1. HgMg₃SSe₃ (Pm, monoclinic): DFT (r2SCAN) calculated band gap 1.7 eV
2. cyclohexasulfur (S), P = 8 GPa: HSE06+D3 calculated band gap 2.6 eV [experiment: S (Fddd) at ambient pressure: band gap = 2.5 eV]
3. niobium boride (NbB₂) (R3̄m, rhombohedral): hybrid DFT (HSE06) calculated band gap 0.0 eV [experiment: NbB2 (AlB2 type, P6/mmm): band gap = 0 eV (a metal, no gap)]
4. LaLuCu2O6 (R32): WC calculated band gap 0.0 eV
5. Au₂CuSn intermetallic (P4/mmm, tetragonal): rev-vdW-DF2 calculated band gap 0.0 eV
6. B20 CoSi (P213): HISS calculated band gap 0.0 eV
7. PtHf₃S₆Se₂ (C2/m, monoclinic): PBE0 calculated band gap 2.0 eV
8. GaAlSe2 (I4/mcm): rSCAN calculated band gap 0.3 eV
9. Y3PtAg2 (P4/mmm): M11-L calculated band gap 0.0 eV
10. Pt₄CoNi₅ intermetallic (P4/mmm, tetragonal): HSEsol calculated band gap 0.0 eV
11. kawazulite (Bi₂Te₂Se), +1.5% strain along the [11̄00] axis, no transverse cell relaxation: DD-r²SCANH calculated band gap 0.6 eV [experiment: unstrained Bi2Te2Se (R-3m): band gap = 0.29 eV (maximum of Bi2Te3-Bi2Se3 solid solutions, near this composition)]
12. tungsten bronze Nb₅LaK₂O₁₅, (001) biaxial strain, ε_∥ = -3.6%, ε_⊥ = 0: GW (G₀W₀@r²SCAN) calculated band gap 3.3 eV